DFT results

Formula	Symmetry	System	Theory	Remark	Result
atomic fluorine (one atom) on a freestanding monolayer h-BN nanosheet with a single B-site vacancy	-	as landed	HSE06-D3(BJ) on r2SCAN+rVV10 geometries	-	size of the largest atomic moment that opposes the main one (in its PAW sphere) 0.62 μB; size of the largest atomic moment (in its PAW sphere) 0.62 μB; computed band gap at Γ for a periodic sheet of 71 atoms 2.94 eV
benzene adsorbed on bare cubic TaN(100), distorted	-	molecular adsorption, coverage 0.65 nm⁻²	rev-vdW-DF2	the thin slab distorts; the surface is metastable, as it has a lower form	shortest bond length between an C atom of the adsorbate and an Ta atom of the surface 2.29 Å
amorphous HfO<sub>2</sub> surface bearing 6.7 OH groups per nm²	-	reaction [C5H7O2]* + Hf(NEtMe)4 → NEtMe* + [C5H7O2]Hf(NEtMe)3* (Hf(NEtMe)4 = tetrakis(ethylmethylamido)hafnium) at a full inhibitor layer of acetylacetone (enol) (bound by Hacac + OH* → C5H7O2* + H2O; 3.3 per nm²), 1.19 nm² of surface per supercell	optB88-vdW//r2SCAN+rVV10	not checked against measurements; a product has no bond to the surface, and might desorb; one patch of a glass that a learned potential made	energy change of reaction from isolated reactants to adsorbed products -0.84 eV
bare Ru(0001)	-	C atom (in C2H5N; bonded to 3 H and N) of the adsorbed product of the step NMe2* → MeN=CH2* + H* (earlier: NMe2 is adsorbed alone), coverage 0.99 per nm²	r2SCAN ΔSCF on r2SCAN+rVV10 geometries	not checked against measurements; the product may have lower forms	core-level C 1s binding-energy shift (relative to C bonded to 3 H and N in gaseous HNMe2, after adding the adsorbate-free surface's work function) -1.41 eV; initial-state part of the C 1s shift (relative to C bonded to 3 H and N in gaseous HNMe2, after adding the adsorbate-free surface's work function) 1.40 eV; final-state (screening) part of the C 1s shift (relative to C bonded to 3 H and N in gaseous HNMe2, after adding the adsorbate-free surface's work function) -2.81 eV
NH3 adsorbed on bare IrO2(110)	-	coverage 0.83 per nm², intact	rev-vdW-DF2	the thin slab distorts	shortest bond length between an N atom of the adsorbate and an Ir atom of the surface 2.08 Å
free-standing 2H-MoSe<sub>2</sub> monolayer with Sc at the Mo site	-	-	r2SCAN+rVV10	not checked against measurements	ΔH<sub>f</sub>(q = 0) vs hcp Sc and bcc Mo -0.24 eV
O vacancy near the amorphous HfO<sub>2</sub>/amorphous SiO<sub>2</sub> interface	-	5.5 Å from interface 1 in a-HfO<sub>2</sub>, coordinated by 3 Hf	r²SCAN	one site in one model; a lower structure may be missing; the same calculation in HSE06 missed its lab check	Hubbard U of the defect level, U_eff, with q = +1 as the middle charge state 0.69 eV
Rh	Fm-3m	Mg migration by the vacancy mechanism, path: the lowest for long-range travel, on Rh's site, paired with a vacancy of Rh	GGA-PBEsol	this method missed its lab check	activation volume for migration (positive when the barrier increases with pressure) 2.7 Å^3; rate of change of the diffusion barrier with equibiaxial tensile strain in the (111) plane, lowest value over orientations -87 meV/%; biaxial strain sensitivity of the activation energy for migration, (111) plane, tension positive, signed maximum over orientations -59 meV/%; lowest (signed) strain coefficient of the migration energy among orientations, under uniaxial tension along [100] -139 meV/%; highest change in migration barrier per unit tensile strain over all orientations, uniaxial stress along [100] 59 meV/%
hydrogen adsorption system on bcc molybdenum (110) with one adsorbed atom per cell	-	simulation cell covering 112 Å² of surface	LAK + Boltzmann transport	the same calculation in r2SCAN missed its lab check	1 - p (0 for a specular surface) 0.177; Δρ·d per surface, thick-film limit, averaged over current directions 1.93 μΩ cm nm; Δρ·d per surface, thick-film limit, I ∥ [001] 2.33 μΩ cm nm; Δρ·d per surface, thick-film limit, I ∥ [1-10] 1.54 μΩ cm nm; diffuse scattering cross section per defect 9.4 Å²; excess ρ·t over the clean surface for a normalized defect density of 1 nm⁻² 1.03 μΩ cm nm
hexagonal Mg<sub>3</sub>Au	P6<sub>3</sub>/mmc, no. 194	r2SCAN-relaxed structure	r²SCAN	-	areal ballistic conductance for transport normal to the (0001) plane 0.413 ×10¹⁵ S/m²; areal ballistic conductance for transport normal to the (10-10) plane 0.541 ×10¹⁵ S/m²; areal ballistic conductance for transport normal to the (11-20) plane 0.527 ×10¹⁵ S/m²; areal ballistic conductance for transport normal to the (10-11) plane 0.534 ×10¹⁵ S/m²
a 5-atom Sb cluster on monolayer WS2	-	lowest heaped or upright form	r2SCAN+rVV10	-	smallest Sb-Sb separation within the cluster 2.81 Å; nearest-neighbor distance to a surface S atom 3.52 Å; overall charge state of the cluster from Bader charge analysis 0.16 e; net spin magnetization of the cluster by Hirshfeld partitioning 0.9 μB; adhesion energy relative to the free cluster frozen in its supported geometry (positive = bound) 0.74 eV
H-covered Al(100) at a coverage of 6.3 H atoms/nm², starting from the clean surface	-	removal of one surface atom as Al(g), periodic surface cell, 1.27 nm² in area	r2SCAN+rVV10	not checked against measurements; an upper bound	lowest-energy removal cost among the sites examined, any ligands taken off the surface 4.41 eV
bare (111) face of iridium	-	reaction MoCl5 → MoCl4* + Cl*, 1.02 nm² of surface per supercell	RPBE//r2SCAN+rVV10	not checked against measurements	energy change of reaction from isolated reactants to adsorbed products -1.38 eV
AlMe3 adsorbed on bare α-Al2O3(0001)	-	molecular adsorption, coverage 0.73 nm⁻²	ωB97M-V//r2SCAN+rVV10	not checked against measurements; counts from the monomer, though the vapour can be largely dimers; at best metastable, as a reacted form is lower in r2SCAN+rVV10	E<sub>ad</sub> (negative values indicate attraction to the surface) -3.85 eV
regular network In-O bond near the interface of a-In<sub>3</sub>GaZn<sub>2</sub>O<sub>8</sub> with an a-Al<sub>2</sub>O<sub>3</sub> overlayer	-	3.3 Å into the amorphous In3GaZn2O8 from interface 2, total charge 0, reaction: In-O + H2O → In-OH + H-O	r2SCAN+rVV10	one path at one site in one model; an end point may not be fully relaxed; not checked against measurements	E<sub>IS</sub> − E(site⁰) − E(H<sub>2</sub>O, gas) -0.04 eV; TS energy referenced to the separated reactants, neutral site and gas-phase H<sub>2</sub>O 0.32 eV; energy of the reaction-path end point relative to the neutral site and H<sub>2</sub>O at infinite separation -0.38 eV
CuAu-ordered GaAlAs<sub>2</sub>	P-4m2, no. 115	Fe<sub>Ga</sub>, chemically ordered alloy	HSE	this method missed its lab check on levels	E<sub>ZPL</sub> (electron capture, initial charge 0) 1.29 eV; structural relaxation energy after a defect of charge 0 captures an electron 0.11 eV; E<sub>em</sub> (radiative e⁻ capture, initial charge 0) 1.18 eV; full width at half maximum of the emission band at room temperature for electron capture at charge 0 0.18 eV